| compound | system | functional | remark | mean Na–X distance (X = bonded atom) [Å] | shortest Na bond length [Å] | ECoN(Na) | largest sodium shift from the ideal position [Å] | mean Ta–X distance (X = bonded atom) [Å] | shortest Ta bond length [Å] |
|---|---|---|---|---|---|---|---|---|---|
| perovskite NaTaO3 | (110) film at +2% biaxial strain, space group Pna21 | r2SCAN+rVV10 | not checked against measurements | 2.571 | 2.401 | 8.2 | 0.17 | 1.986 | 1.954 |